Calculated properties

formula & symmetry & case & method & m$_{e}$* [m0] \\
\hline
brownmillerite Ba$_{2}$In$_{2}$O$_{5}$ & - & uniaxial strain ∥ [100]: +2% & LAK & 0.30 \\
Mn2STe & Pm & +0.75% uniaxial strain along [100] & r²SCAN+rVV10 & 1.42 \\